DFT results

Rb2SiGeH6 (Pm, no. 6) by DFT-PBEsol -> static εr 7.0
CdMg3S2Te2 (Pm), -1.5% biaxial strain in the (001) plane by DFT-r2SCAN -> static εr 7.7
Rb2Cd2F4BrCl (I4mm, no. 107) by r2SCAN+D4 -> static εr 5.0
SrGa4O7 (C2/c), +0.75% uniaxial strain along [010] by DFT-PBEsol -> static εr 11.4
YIn5O9 (Cm, no. 8) by DFT-r2SCAN -> static εr 20.1
Ra2YSbO6 (Immm, no. 71), constrained to the Ra2YBiO6 lattice by DFT-r2SCAN -> static εr 23.5
Cs2H2S (C2/c, no. 15) by DFT-r2SCAN -> static εr 8.3
RbLuTe2 (P63/mmc) by DFT-PBEsol -> static εr 13.2
CsK4CuO2Se (P4/mmm, no. 123), +0.75% strain applied along the [001] axis by r2SCAN+D3(BJ)-ATM -> static εr 8.0
Ag2ScF5 (Immm, no. 71), under an applied pressure of 1.5 GPa by DFT-PBEsol -> static εr 10.2
Cs5AuO2Se (P4/mmm, no. 123) by DFT-r2SCAN -> static εr 11.1
YTiNO2 (I212121) by DFT-r2SCAN -> static εr 124.4
cubic CaSiO3 perovskite by DFT-PBEsol -> static εr 21.0 [expt.: CaSiO3 (wollastonite, P-1): static permittivity = 6.17 (293 K)]
BaTiO3 (Amm2), +3.38% shear strain between [100] and [001] by DFT-r2SCAN -> static εr 38.1 [expt.: unstrained BaTiO3 (orthorhombic perovskite, Amm2): static permittivity = 800 (213 to 268 K, approximate, below 100 MHz)]
Ba2CdWO6 (I4/m, no. 87), under an applied pressure of 6 GPa by DFT-PBEsol -> static εr 23.9
YSc2GaN4 (Pmm2, no. 25) by DFT-PBEsol -> static εr 12.8
GaAl4BP6 (Cm, no. 8) by DFT-r2SCAN -> static εr 10.3
Sc3In3AlN7 (R3m) by DFT-PBEsol -> static εr 42.3
half-Heusler ZrNiGe by DFT-PBEsol (remark: doubtful) -> static εr 25.2
Ba2CaB2Te2Se4 (P-1) by DFT-r2SCAN -> static εr 11.1
Sc2Se3 (P21/m) by r2SCAN+D3(BJ)-ATM -> static εr 17.0
Ba3In2As4 (C2/c) by DFT-PBEsol (remark: doubtful) -> static εr 22.3
RbTl2NbSe4 (I-42m) by DFT-PBEsol -> static εr 15.4
zinc-blende CdTe (F-43m, no. 216), +3% strain applied along the [110] axis by DFT-PBEsol (remark: doubtful) -> static εr 12.2 [expt.: unstrained CdTe (zincblende, F-43m): static permittivity = 10.2 (300 K)]